Calculated properties

monoclinic MoOBr$_{3}$ (P2$_{1}$/c)
functional: an independent-particle absorption spectrum (r2SCAN+U+rVV10)
theoretical maximum solar cell efficiency for a film 30 nm thick: 10.0 %

tetragonal ordered Mg$_{0.2}$Cd$_{0.8}$Te (I$\bar{4}$)
functional: an independent-particle absorption spectrum (r2SCAN, shifted to G0W0's gap)
theoretical maximum solar cell efficiency for a film 30 nm thick: 4.62 %
computed blueshift of the optical absorption onset from the electronic band gap: 0.02 eV
589 nm birefringence: 0.001
refractive index at a wavelength of 589 nm: 2.78